Relaxed structures from a DFT study of the etch step (*N)3Si(OH) + H2O(g) → (*N)2Si(OH)2 + *NH (H2O breaking the Si-N back bond, with a neighbouring group of the surface as the proton's relay) on amorphous Si3N4 with 4.3 NH2 and 4.3 NH per nm²

They can include metastable forms, forms that only their symmetry keeps from distorting, and reference structures, such as a clean host or a free molecule. Many lattices were held, and may come from another functional. Learned potentials proposed many of the starting structures, and made any amorphous part.

A slab (29 H, 45 N, 2 O and 31 Si atoms), relaxed in r2SCAN+rVV10 with the first 39 atoms held:
107
Lattice="10.7284 0 0 0.5929 10.8538 0 0 0 25" pbc="T T F"
H 2.188 4.547 6
H 5.754 2.33 6.18
H 10.494 4.26 6.169
H 3.997 7.335 6.398
H 6.981 8.052 6.418
H 3.483 2.948 6.589
H 6.258 10.457 6.727
H 5.228 4.858 6.786
Si 1.007 4.578 6.898
H 1.956 8.568 7.009
H 10.335 1.802 7.178
N 3.734 6.919 7.282
Si 5.192 1.868 7.478
N 3.711 2.662 7.536
N 8.811 6.255 7.483
H 2.967 10.382 7.474
N 5.474 0.144 7.553
H 8.732 0.884 7.606
H 11.187 8.916 7.608
N 0.959 6.191 7.706
Si 7.428 7.49 7.714
N 8.138 0.096 7.828
Si 4.791 5.75 7.882
Si 2.231 7.385 7.867
N 10.335 8.554 8.019
N 1.193 3.546 8.276
Si 10.277 6.88 8.401
N 3.258 10.443 8.433
Si 10.619 2.415 8.501
N 6.178 6.616 8.522
Si 6.696 0.455 8.708
N 6.376 2.136 8.84
Si 2.89 3.427 8.774
Si 9.291 9.658 8.783
Si 8.696 4.95 8.914
N 7.897 8.588 8.904
N 9.094 3.269 8.985
N 3.942 4.813 9.137
N 2.371 7.853 9.543
Si 2.254 0.783 9.636
N 0.537 1.141 9.562
Si 3.503 9.253 9.623
Si 7.463 3.051 9.828
N 9.809 5.976 9.789
N 7.272 4.753 9.865
N 3.051 2.265 10.005
N 5.001 8.62 9.985
Si 6.664 8.912 10.055
Si 6.444 6.206 10.208
N 9.661 10.434 10.303
N 7.118 10.533 10.346
Si 3.927 5.089 10.832
N 3.447 10.546 10.829
Si 10.485 0.303 10.874
Si 1.993 7.064 11.134
N 7.107 7.564 11.079
N 5.031 6.278 11.242
N 2.31 5.325 11.346
Si 10.076 5.79 11.446
N 7.684 2.574 11.469
Si 8.442 10.341 11.521
Si 3.678 2.434 11.599
N 4.656 3.781 11.579
Si 4.72 7.93 11.592
N 1 9.823 11.717
N 10.528 4.141 11.799
N 0.408 7.12 11.775
N 10.142 1.415 12.109
N 3.067 8.02 12.147
N 4.794 1.266 12.175
Si 9.318 2.893 12.242
Si 4.529 10.656 12.203
Si 1.431 4.161 12.429
N 8.992 8.888 12.435
Si 6.452 1.812 12.549
H 5.102 3.996 12.468
N 8.772 6.037 12.524
Si 7.954 7.516 12.55
Si 10.689 8.645 12.47
N 5.425 9.23 12.494
N 2.288 2.63 12.651
N 7.385 0.419 12.88
Si 2.24 9.44 12.856
H 10.351 1.064 13.034
H 8.655 5.353 13.265
H 5.755 9.049 13.439
N 3.274 10.709 13.442
H 7.912 10.739 13.735
Si 2.215 1.453 13.936
N 6.154 2.845 13.877
N 9.035 3.274 13.913
N 0.953 8.884 13.923
N 7.054 7.59 14.041
N 1.294 4.714 14.062
H 0.871 5.624 14.203
H 6.867 3.433 14.279
H 9.913 3.558 14.348
H 6.508 6.766 14.268
H 8.647 2.518 14.468
H 5.335 2.691 14.453
H 2.115 4.618 14.647
H 1.098 8.16 14.617
O 0.764 1.281 14.7
H 0.506 0.35 14.795
H 7.624 7.825 14.845
O 3.295 2.048 15.044
H 3.331 1.539 15.859
